Simulation summary

crystal  symmetry  case  theory  remark  result
tetragonal dititanium nitride (Ti2N)  P42/mnm  Cd substitutional on Ti  RPBE on r²SCAN geometries  not checked against measurements  solution energy of Cd relative to bulk Cd and bulk Ti 4.02 eV
short-circuited capacitor of (001)-oriented monoclinic HfO2 (space group P21/c) with (110)-oriented iridium electrodes  -  thickness 8 cation planes, lattice fixed to that of the polar phase, twofold (a) axis along the long axis of the polar phase, fcc Ir electrodes matched to the film, abrupt single-domain  PBEsol on r²SCAN+rVV10 geometries  not checked against measurements  magnitude of the out-of-plane electric field in the film 0.0 MV/cm
orthorhombic titanium disilicide (TiSi2)  Cmcm  Hf substitutional on Si, energetically preferred site among the inequivalent ones  RPBE on r²SCAN geometries  not checked against measurements  solution energy of Hf relative to bulk Hf and bulk Si 0.97 eV
amorphous indium gallium zinc oxide with an atomic ratio of In:Ga:Zn = 10:1:1  -  Zn atom (bonded to 4 O at 1.91 to 2.05 Å), defect-free, melt-quenched sample 6  HSE06 on r²SCAN geometries  such values missed their lab check; a learned potential made the glass  nuclear quadrupole coupling constant C_Q of ⁶⁷Zn 25.4 MHz
(001)Si/Si3N4 structure  -  interstitial H (charge +1; 0.4 Å into the Si from the interface; nearest its centre are H at 0.0 Å, N at 1.0 Å and Si at 2.3 Å) in a stack  PBEsol on HSE06 geometries  atoms' shifts narrowly missed their lab check; one small model of the interface  defect-induced initial-state Si 2p CLS of a single atom at 3.5 Å from the centre of the defect 0.32 eV
bottom Mo(110) / wurtzite Al0.67Sc0.33N (0001) / top Al(111) capacitor at short circuit  -  8 cation planes thick, ordered alloy with zigzag chains of the rarer cation, bcc Mo and fcc Al strained to fit the film, abrupt single-domain model, polarized away from the top interface  PBEsol on r²SCAN+rVV10 geometries  not checked against measurements; an electrode reconstructed  internal electric field along the film normal (positive along the polarization) 2.4 MV/cm
a single In adatom at a close-packed step of Ta(110)  -  -  RPBE  -  E(step foot) − E(terrace) -0.585 eV
bare, unpassivated (110) InP  -  surface P atom (bonded to 2 In, and to O of the adsorbate; 1.3 Å above the adsorbate-free surface's top heavy atom) beside intact adsorbed O2, surface coverage 0.68 nm⁻²  PBEsol ΔSCF on r²SCAN+rVV10 geometries  its lab check passed, but had no case like this; a bond of the surface opens  P 2p3/2 binding energy (referenced to the vacuum level of the adsorbate-free surface, calibrated to one measured line) 134.49 eV; P 2p3/2 chemical shift referenced to the substrate's own P 2p3/2 line 0.98 eV